Computed values

α-Al2O3 in R-3c, N on O's site next to N on O's site, charge +1, C1 symmetry by HSE06 at r2SCAN's lattice => bond length N-N (at the defect) 1.419 Å
hexagonal GeO2, N–N complex (NO–NO), defect charge +1, C1 point symmetry by HSE06 at r2SCAN's lattice => bond length N-N (at the defect) 1.357 Å
hydroxylated monoclinic HfO2(001) surface (7.6 bridging OH/nm²), N atom (bonded to N and O) of intact adsorbed N2O, 0.95 nm⁻² coverage by r2SCAN+rVV10 => bond length N-N 1.12 Å, bond length N-O 1.19 Å, height above the adsorbate-free surface's top heavy atom 1.9 Å